Calculated properties

[r2SCAN+rVV10] amorphous HfO2 surface at a coverage of 6.7 OH per nm², surface O atom (bonded to 2 H and Hf; donating an H bond to O; 1.2 Å below the adsorbate-free surface's top heavy atom) beside intact adsorbed HF, at a coverage of 0.84/nm² (remark: one small patch, and a learned potential made the glass; partly dissociated, with a bond stretched by over 18%; at best metastable, as a reacted form is lower): shortest O–H bond length = 0.98 Å, longest O–H bond length = 1.25 Å, O–Hf bond length = 2.05 Å, H···acceptor distance of the hydrogen bond donated to O = 1.82 Å
[r2SCAN+rVV10] amorphous Al2O3 surface at a coverage of 7.2 OH per nm², surface O atom (bonded to 2 H and Al; donating an H bond to Br; 0.1 Å below the adsorbate-free surface's top heavy atom) beside reacted HBr (split into Br (with no bond to the surface) and H (on O)), at a coverage of 0.90/nm² (remark: one small patch, and a learned potential made the glass; the surface is metastable, as it has a lower form; other products may be lower): shortest O–H bond length = 0.97 Å, longest O–H bond length = 1.02 Å, O–Al bond length = 1.89 Å, H···acceptor distance of the hydrogen bond donated to Br = 2.03 Å